Computed values

Formula & System & Method & Remark & Result \\
\hline
AlCl4* → AlCl3* + Cl* on Al/Cu-terminated θ-CuAl2(101) & - & harmonic transition-state theory on rev-vdW-DF2 & this method missed its lab check on barriers & base-10 logarithm of the forward reaction rate constant in s⁻¹ at 200 °C 11.7; base-10 logarithm of the forward reaction rate constant in s⁻¹ at 300 °C 11.8; base-10 logarithm of the forward reaction rate constant in s⁻¹ at 400 °C 11.9; 300 °C reverse rate constant per site at unit coverages, log10(k/s⁻¹) 6.8 \\
reaction Ir(acac)(CO)* → Ir(CO)* + acac* on Si-terminated IrSi(011) (axes b < a < c) & acac: acetylacetonate & harmonic transition-state theory on rev-vdW-DF2 & this method missed its lab check on barriers; DFT didn't follow the whole path & base-10 logarithm of the forward reaction rate constant in s⁻¹ at 200 °C 10.2; base-10 logarithm of the forward reaction rate constant in s⁻¹ at 300 °C 10.9; base-10 logarithm of the forward reaction rate constant in s⁻¹ at 400 °C 11.4; 300 °C reverse rate constant per site at unit coverages, log10(k/s⁻¹) 12.7 \\
adsorbed Si$_{2}$H$_{6}$ reacting with adsorbed Br to give adsorbed SiH$_{3}$SiH$_{2}$ plus adsorbed HBr on the Si-terminated (110) surface of Mo$_{3}$Si precovered with 7.4 Br per nm² & in-plane cell area 1.35 nm² & harmonic transition-state theory on RPBE//rev-vdW-DF2 & the layer rearranges into a higher form than its reference, and a lower one may exist; the barrier may be too low, as DFT didn't follow the whole path & log10(k$_{f}$/s⁻¹) at 200 °C, per site at unit coverages -10.4; log10(k$_{f}$/s⁻¹) at 300 °C, per site at unit coverages -6.6; log10(k$_{f}$/s⁻¹) at 400 °C, per site at unit coverages -4.0 \\
elementary step Ru(CO)$_{4}$* + O* ⟶ Ru(CO)$_{3}$* + CO$_{2}$* on O-precovered Ru(0001) at 5.0 O per nm² & in-plane cell area 1.59 nm² & harmonic transition-state theory on rev-vdW-DF2 & this method missed its lab check on clean surfaces' barriers; a ligand is bound by another atom than usual; the barrier may be too low, as DFT didn't follow the whole path; DFT didn't follow the whole path; may be too fast, as any rise to the separated fragments isn't counted & log10(k$_{f}$/s⁻¹) at 200 °C, per site at unit coverages -4.3; log10(k$_{f}$/s⁻¹) at 300 °C, per site at unit coverages -1.1; log10(k$_{f}$/s⁻¹) at 400 °C, per site at unit coverages 1.2 \\
SiI$_{2}$CH$_{2}$CHCH$_{2}$* → CH$_{2}$CHCH$_{2}$* + SiI$_{2}$* on the Ni/Si-terminated NiSi(010) surface (b < a < c) & - & harmonic transition-state theory on rev-vdW-DF2 & this method missed its lab check on barriers; further bonds break past the saddle & base-10 logarithm of the forward reaction rate constant in s⁻¹ at 200 °C -0.9; base-10 logarithm of the forward reaction rate constant in s⁻¹ at 300 °C 1.7; base-10 logarithm of the forward reaction rate constant in s⁻¹ at 400 °C 3.6; 300 °C reverse rate constant per site at unit coverages, log10(k/s⁻¹) 1.0 \\
reaction Ni(cyclo[CCHCHCHCH])(Cp)* → Ni(Cp)* + cyclo[CCHCHCHCH]* on Al-terminated Ni2Al3(10-11) & - & harmonic transition-state theory on r2SCAN+rVV10//rev-vdW-DF2 & the same calculation in rev-vdW-DF2 missed its lab check on barriers; the barrier may be too low, as DFT didn't follow the whole path & base-10 logarithm of the forward reaction rate constant in s⁻¹ at 200 °C 9.5; base-10 logarithm of the forward reaction rate constant in s⁻¹ at 300 °C 10.3; base-10 logarithm of the forward reaction rate constant in s⁻¹ at 400 °C 10.8; 300 °C reverse rate constant per site at unit coverages, log10(k/s⁻¹) 2.7 \\
the reaction Mo((CH3)3CN)2Cl2* → Mo(CH3C(CH2)(CH3)N)((CH3)3CN)Cl2* + H* on Mo(110) precovered with 9.1 CO per nm² & 1.75 nm² cell & harmonic transition-state theory on optB88-vdW//rev-vdW-DF2 & the same calculation in rev-vdW-DF2 missed its lab check on clean surfaces' barriers; the surface itself rearranges; the layer rearranges into a higher form than its reference, and a lower one may exist; it may split as it lands; a ligand has nearly left the adsorbed molecule; may be too fast, as any rise to the separated fragments isn't counted & base-10 logarithm of the forward reaction rate constant in s⁻¹ at 200 °C 4.3; base-10 logarithm of the forward reaction rate constant in s⁻¹ at 300 °C 5.9; base-10 logarithm of the forward reaction rate constant in s⁻¹ at 400 °C 7.0 \\
ligand-loss step in which adsorbed Cu(CH$_{3}$C(O)CHC(CH$_{2}$)O) sheds its CH$_{3}$C(O)CHC(CH$_{2}$)O ligand, which stays adsorbed, leaving Cu*, on η2-CuAl(001) terminated by both Al and Cu (axes b < c < a) & - & harmonic transition-state theory on RPBE//rev-vdW-DF2 & - & base-10 logarithm of the forward reaction rate constant in s⁻¹ at 200 °C 7.9; base-10 logarithm of the forward reaction rate constant in s⁻¹ at 300 °C 8.8; base-10 logarithm of the forward reaction rate constant in s⁻¹ at 400 °C 9.4; 300 °C reverse rate constant per site at unit coverages, log10(k/s⁻¹) 5.8 \\
formation of Ru(CO)$_{3}$* and CH$_{2}$C(CH)CH$_{2}$* from Ru(CH$_{2}$C(CH)CH$_{2}$)(CO)$_{3}$* on RuAl(110) terminated by both Al and Ru atoms & - & harmonic transition-state theory on RPBE//rev-vdW-DF2 & a ligand is bound by another atom than usual; the barrier may be far too high, as the path may not begin at the reactant's lowest pose & base-10 logarithm of the forward reaction rate constant in s⁻¹ at 200 °C 6.4; base-10 logarithm of the forward reaction rate constant in s⁻¹ at 300 °C 7.6; base-10 logarithm of the forward reaction rate constant in s⁻¹ at 400 °C 8.4 \\
reaction Co(iPr-dad)2* → Co(CH3CH(CH3)NCHCNCH(CH3)CH3)(iPr-dad)* + H* on Co/Si-terminated CoSi(100) precovered with 1.9 N(CH3)2 per nm² & 1.56 nm² cell, iPr-dad: 1,4-diisopropyl-1,4-diazabutadiene & harmonic transition-state theory on rev-vdW-DF2 & this method missed its lab check on clean surfaces' barriers; may be too fast, as any rise to the separated fragments isn't counted & base-10 logarithm of the forward reaction rate constant in s⁻¹ at 200 °C 11.3; base-10 logarithm of the forward reaction rate constant in s⁻¹ at 300 °C 12.1; base-10 logarithm of the forward reaction rate constant in s⁻¹ at 400 °C 12.7 \\
dissociation of MoN(PF$_{3}$)$_{3}$* into MoN(PF$_{3}$)$_{2}$* and PF$_{3}$* on Mo/N-terminated β-Mo$_{2}$N(001) & - & harmonic transition-state theory on RPBE//rev-vdW-DF2 & the program warned about an electronic state & base-10 logarithm of the forward reaction rate constant in s⁻¹ at 200 °C 7.9; base-10 logarithm of the forward reaction rate constant in s⁻¹ at 300 °C 9.0; base-10 logarithm of the forward reaction rate constant in s⁻¹ at 400 °C 9.7 \\
Al(acac)(CH$_{3}$)$_{2}$ → Al(CH$_{3}$)$_{2}$ + acac, all adsorbed on Pt(111) & acac: acetylacetonate & harmonic transition-state theory on rev-vdW-DF2 & this method missed its lab check on barriers; a bond is so stretched that an adsorbate may be little more than its pieces; a reactant or product has no intact minimum; further bonds break past the saddle & base-10 logarithm of the forward reaction rate constant in s⁻¹ at 200 °C 6.9; base-10 logarithm of the forward reaction rate constant in s⁻¹ at 300 °C 8.2; base-10 logarithm of the forward reaction rate constant in s⁻¹ at 400 °C 9.2 \\
reaction Mo(Cp)* → Mo* + (Cp)* on Si-terminated Mo5Si3(110) & - & harmonic transition-state theory on r2SCAN+rVV10//rev-vdW-DF2 & the same calculation in rev-vdW-DF2 missed its lab check on barriers; the saddle has no imaginary mode on a rigid slab; a much lower path may exist & base-10 logarithm of the forward reaction rate constant in s⁻¹ at 200 °C -22.9; base-10 logarithm of the forward reaction rate constant in s⁻¹ at 300 °C -16.9; base-10 logarithm of the forward reaction rate constant in s⁻¹ at 400 °C -12.6; 300 °C reverse rate constant per site at unit coverages, log10(k/s⁻¹) 7.1 \\
decomposition of adsorbed WO(C$_{6}$H$_{6}$) to adsorbed WO and adsorbed C$_{6}$H$_{6}$ on the W(110) surface & - & harmonic transition-state theory on optB88-vdW//rev-vdW-DF2 & the same calculation in rev-vdW-DF2 missed its lab check on barriers; an adsorbate's ring lies on the surface, and has nearly left its metal & base-10 logarithm of the forward reaction rate constant in s⁻¹ at 200 °C 4.8; base-10 logarithm of the forward reaction rate constant in s⁻¹ at 300 °C 6.3; base-10 logarithm of the forward reaction rate constant in s⁻¹ at 400 °C 7.4 \\
W(CH$_{3}$)$_{6}$(ads) → W(CH$_{2}$)(CH$_{3}$)$_{5}$(ads) + H(ads) on tetragonal WSi$_{2}$(112) (Si termination, Si precoverage 14.5 nm⁻²) & in-plane cell area 1.24 nm² & harmonic transition-state theory on RPBE//rev-vdW-DF2 & an adsorbed state may be short-lived; the search may have missed a lower arrangement of the layer; a lower path, on which other bonds change too, may exist; the barrier may be too low, as DFT didn't follow the whole path; may be too fast, as any rise to the separated fragments isn't counted; the reactant is unbound in this method, so this means little & base-10 logarithm of the forward reaction rate constant in s⁻¹ at 200 °C 0.3; base-10 logarithm of the forward reaction rate constant in s⁻¹ at 300 °C 2.7; base-10 logarithm of the forward reaction rate constant in s⁻¹ at 400 °C 4.4 \\
the reaction Rh(CH2CHCH2)3* → Rh(CH2CHCH2)2* + CH2CHCH2* on Rh(111) precovered with 1.9 CH2CHCH2 per nm² & 1.57 nm² cell & harmonic transition-state theory on optB88-vdW//rev-vdW-DF2 & the same calculation in rev-vdW-DF2 missed its lab check on clean surfaces' barriers; the barrier may be far too high, as the path may not begin at the reactant's lowest pose; DFT didn't follow the whole path; may be too fast, as any rise to the separated fragments isn't counted & base-10 logarithm of the forward reaction rate constant in s⁻¹ at 200 °C 5.8; base-10 logarithm of the forward reaction rate constant in s⁻¹ at 300 °C 7.1; base-10 logarithm of the forward reaction rate constant in s⁻¹ at 400 °C 8.0 \\
dissociation of adsorbed SiH$_{2}$I$_{2}$ into SiHI$_{2}$* and H* on Si-terminated CoSi$_{2}$(111) bearing 6.3 CH$_{2}$CHCH$_{2}$ per nm² & in-plane cell area 1.12 nm² & harmonic transition-state theory on r2SCAN+rVV10//rev-vdW-DF2 & the same calculation in rev-vdW-DF2 missed its lab check on clean surfaces' barriers; the surface itself rearranges; the layer rearranges into a higher form than its reference, and a lower one may exist; the search may have missed a lower arrangement of the layer; the barrier may be too low, as DFT didn't follow the whole path; may be too fast, as any rise to the separated fragments isn't counted & base-10 logarithm of the forward reaction rate constant in s⁻¹ at 200 °C -8.9; base-10 logarithm of the forward reaction rate constant in s⁻¹ at 300 °C -5.1; base-10 logarithm of the forward reaction rate constant in s⁻¹ at 400 °C -2.5; log10 of the reactive uptake coefficient at 300 °C, excluding site blocking by the layer -18.2 \\
surface reaction CH$_{3}$CH(CH$_{3}$)OH_ads → CH$_{3}$C(CH$_{3}$)OH_ads + H_ads on Ir(111) with 7.8 × 10¹⁴ cm⁻² of preadsorbed CO & in-plane cell area 1.03 nm² & harmonic transition-state theory on optB88-vdW//rev-vdW-DF2 & the same calculation in rev-vdW-DF2 missed its lab check on clean surfaces' barriers; the layer rearranges into a higher form than its reference, and a lower one may exist; the barrier may be too high, as the path starts above the reactants' lowest state; the barrier may be too low, as DFT didn't follow the whole path; may be too fast, as any rise to the separated fragments isn't counted & base-10 logarithm of the forward reaction rate constant in s⁻¹ at 200 °C 6.6; base-10 logarithm of the forward reaction rate constant in s⁻¹ at 300 °C 7.8; base-10 logarithm of the forward reaction rate constant in s⁻¹ at 400 °C 8.6 \\
the reaction AlH2* → AlH* + H* on Al-terminated D023-ZrAl3(110) & - & harmonic transition-state theory on RPBE//rev-vdW-DF2 & - & base-10 logarithm of the forward reaction rate constant in s⁻¹ at 200 °C 11.0; base-10 logarithm of the forward reaction rate constant in s⁻¹ at 300 °C 11.5; base-10 logarithm of the forward reaction rate constant in s⁻¹ at 400 °C 11.8; 300 °C reverse rate constant per site at unit coverages, log10(k/s⁻¹) 11.2 \\
reaction Al(EtCp)Cl2* → Al(EtCp)Cl* + Cl* on Al/Co-terminated CoAl(110) & - & harmonic transition-state theory on rev-vdW-DF2 & this method missed its lab check on barriers; an adsorbate's ring lies on the surface, and has nearly left its metal & base-10 logarithm of the forward reaction rate constant in s⁻¹ at 200 °C 11.8; base-10 logarithm of the forward reaction rate constant in s⁻¹ at 300 °C 11.9; base-10 logarithm of the forward reaction rate constant in s⁻¹ at 400 °C 12.0; 300 °C reverse rate constant per site at unit coverages, log10(k/s⁻¹) 10.2 \\
the reaction Al(iPr-amd)(CH3)2* → Al(CH3)2* + iPr-amd* on Co(0001) & iPr-amd: N,N'-diisopropylacetamidinate & harmonic transition-state theory on rev-vdW-DF2 & this method missed its lab check on barriers; the barrier may be far too high, as the path may not begin at the reactant's lowest pose; only an estimate, as no saddle converged & base-10 logarithm of the forward reaction rate constant in s⁻¹ at 200 °C -0.4; base-10 logarithm of the forward reaction rate constant in s⁻¹ at 300 °C 1.4; base-10 logarithm of the forward reaction rate constant in s⁻¹ at 400 °C 2.7; 300 °C reverse rate constant per site at unit coverages, log10(k/s⁻¹) 0.6; base-10 logarithm of the reactive sticking coefficient at 300 °C -7.9 \\
dissociation of adsorbed SiH$_{3}$CH$_{3}$ into adsorbed CH$_{3}$ and SiH$_{3}$ on Si-terminated TaSi$_{2}$(10$\bar{1}$2) with 15.7 preadsorbed F atoms per nm² & in-plane cell area 1.53 nm² & harmonic transition-state theory on rev-vdW-DF2 & this method missed its lab check on clean surfaces' barriers; the surface itself rearranges; the layer rearranges into a lower form than its reference; the layer has a lower arrangement that the search missed; the barrier may be too high, as the path starts above the reactants' lowest state; counts from the reactant's rearranged layer; the top may be too high, as its layer is in a higher form than the reactant's; the search may have missed a lower arrangement of the layer; may include a further rebuilding of the surface & base-10 logarithm of the forward reaction rate constant in s⁻¹ at 200 °C -5.6; base-10 logarithm of the forward reaction rate constant in s⁻¹ at 300 °C -2.5; base-10 logarithm of the forward reaction rate constant in s⁻¹ at 400 °C -0.4 \\
dissociation of adsorbed TiI4 into TiI3* and I* on Al-terminated Al3Ti(110) bearing 3.6 CH3CH(CH2)CH3 per nm² & supercell area of 1.4 nm² & harmonic transition-state theory on optB88-vdW//rev-vdW-DF2 & the same calculation in rev-vdW-DF2 missed its lab check on clean surfaces' barriers; it may split as it lands; may be too fast, as any rise to the separated fragments isn't counted & base-10 logarithm of the forward reaction rate constant in s⁻¹ at 200 °C 2.3; base-10 logarithm of the forward reaction rate constant in s⁻¹ at 300 °C 4.1; base-10 logarithm of the forward reaction rate constant in s⁻¹ at 400 °C 5.3 \\
the reaction cyclo[CCCHCHCHCH]* → cyclo[CCCCHCHCH]* + H* on Si/Ti-terminated Ti5Si3(0001) & - & harmonic transition-state theory on RPBE//rev-vdW-DF2 & the program warned about an electronic state & base-10 logarithm of the forward reaction rate constant in s⁻¹ at 200 °C -3.9; base-10 logarithm of the forward reaction rate constant in s⁻¹ at 300 °C -1.0; base-10 logarithm of the forward reaction rate constant in s⁻¹ at 400 °C 1.0; 300 °C reverse rate constant per site at unit coverages, log10(k/s⁻¹) -3.7 \\
reaction Ni(iPr-dad)2* → Ni(CH3CH(CH3)NCHCHNC(CH3)CH3)(iPr-dad)* + H* on Al/Ni-terminated NiAl(110) precovered with 0.6 iPr-dad per nm² & 1.64 nm² cell, iPr-dad: 1,4-diisopropyl-1,4-diazabutadiene & harmonic transition-state theory on RPBE//rev-vdW-DF2 & may be too fast, as any rise to the separated fragments isn't counted; the reactant is unbound in this method, so this means little & base-10 logarithm of the forward reaction rate constant in s⁻¹ at 200 °C -2.5; base-10 logarithm of the forward reaction rate constant in s⁻¹ at 300 °C 0.0; base-10 logarithm of the forward reaction rate constant in s⁻¹ at 400 °C 1.8 \\
the reaction Ta(NH2)Cp2* → TaCp2* + NH2* on N-terminated ε-TaN(10-11) & - & harmonic transition-state theory on RPBE//rev-vdW-DF2 & - & base-10 logarithm of the forward reaction rate constant in s⁻¹ at 200 °C 3.0; base-10 logarithm of the forward reaction rate constant in s⁻¹ at 300 °C 4.6; base-10 logarithm of the forward reaction rate constant in s⁻¹ at 400 °C 5.8; 300 °C reverse rate constant per site at unit coverages, log10(k/s⁻¹) -3.1 \\
HfI$_{2}$(ads) → HfI(ads) + I(ads) on HfN(100) with mixed Hf/N termination & - & harmonic transition-state theory on optB88-vdW//rev-vdW-DF2 & the same calculation in rev-vdW-DF2 missed its lab check on barriers; the saddle has no imaginary mode on a rigid slab & base-10 logarithm of the forward reaction rate constant in s⁻¹ at 200 °C 4.3; base-10 logarithm of the forward reaction rate constant in s⁻¹ at 300 °C 5.7; base-10 logarithm of the forward reaction rate constant in s⁻¹ at 400 °C 6.7; 300 °C reverse rate constant per site at unit coverages, log10(k/s⁻¹) 11.1 \\
HI(ads) → H(ads) + I(ads) on Al/Sc-terminated Al$_{3}$Sc(111) with a preadsorbed I coverage of 6.0 nm⁻² & in-plane cell area 1.16 nm² & harmonic transition-state theory on rev-vdW-DF2 & this method missed its lab check on clean surfaces' barriers & base-10 logarithm of the forward reaction rate constant in s⁻¹ at 200 °C 11.7; base-10 logarithm of the forward reaction rate constant in s⁻¹ at 300 °C 11.9; base-10 logarithm of the forward reaction rate constant in s⁻¹ at 400 °C 12.0; 300 °C reverse rate constant per site at unit coverages, log10(k/s⁻¹) 2.3; log10 of the reactive uptake coefficient at 300 °C, excluding site blocking by the layer -0.9 \\
the reaction SiH2Cl2* → SiHCl2* + H* on Si-terminated PtSi(011) (axes b < a < c) precovered with 3.8 CH2CHCH2 per nm² & 1.58 nm² cell & harmonic transition-state theory on RPBE//rev-vdW-DF2 & the reactant is unbound in this method, so this means little & base-10 logarithm of the forward reaction rate constant in s⁻¹ at 200 °C -1.9; base-10 logarithm of the forward reaction rate constant in s⁻¹ at 300 °C 0.4; base-10 logarithm of the forward reaction rate constant in s⁻¹ at 400 °C 2.0 \\
elementary step RuCl4* → RuCl3* + Cl* on RuSi(110) (CsCl structure, Ru/Si termination) precovered with 4.1 I nm⁻² & supercell area of 0.97 nm² & harmonic transition-state theory on rev-vdW-DF2 & this method missed its lab check on clean surfaces' barriers; the layer rearranges into a higher form than its reference, and a lower one may exist; an adsorbed state may be short-lived; the saddle has no imaginary mode on a rigid slab; may be too fast, as any rise to the separated fragments isn't counted & base-10 logarithm of the forward reaction rate constant in s⁻¹ at 200 °C 6.5; base-10 logarithm of the forward reaction rate constant in s⁻¹ at 300 °C 7.6; base-10 logarithm of the forward reaction rate constant in s⁻¹ at 400 °C 8.3 \\
reaction Ti(N(CH3)2)2Cl2* → Ti(CH3NCH2)(N(CH3)2)Cl2* + H* on Si-terminated C54-TiSi2(111) precovered with 5.1 I per nm² & in-plane cell area 1.36 nm² & harmonic transition-state theory on rev-vdW-DF2 & this method missed its lab check on clean surfaces' barriers; may be too fast, as any rise to the separated fragments isn't counted & base-10 logarithm of the forward reaction rate constant in s⁻¹ at 200 °C -0.1; base-10 logarithm of the forward reaction rate constant in s⁻¹ at 300 °C 2.0; base-10 logarithm of the forward reaction rate constant in s⁻¹ at 400 °C 3.5; log10 of the reactive uptake coefficient at 300 °C, excluding site blocking by the layer -10.7 \\
HBr(ads) → Br(ads) + H(ads) on NbSi$_{2}$(10$\bar{1}$2) (Si termination) with 6.5 Br nm⁻² preadsorbed & in-plane cell area 1.53 nm² & harmonic transition-state theory on rev-vdW-DF2 & this method missed its lab check on clean surfaces' barriers; the surface itself rearranges & base-10 logarithm of the forward reaction rate constant in s⁻¹ at 200 °C 5.8; base-10 logarithm of the forward reaction rate constant in s⁻¹ at 300 °C 6.9; base-10 logarithm of the forward reaction rate constant in s⁻¹ at 400 °C 7.7; 300 °C reverse rate constant per site at unit coverages, log10(k/s⁻¹) 2.7; log10 of the reactive uptake coefficient at 300 °C, excluding site blocking by the layer -5.4 \\